First-principles data

Task: estimate the r2SCAN result for SrCu4Au8 (I4/mmm).
Answer: imaginary part of the interband dielectric function at 0.5 eV 115, imaginary part of the interband dielectric function at 0.75 eV 85, imaginary part of the interband dielectric function at 1 eV 49, imaginary part of the interband dielectric function at 1.25 eV 29, imaginary part of the interband dielectric function at 1.5 eV 17 and imaginary part of the interband dielectric function at 2 eV 10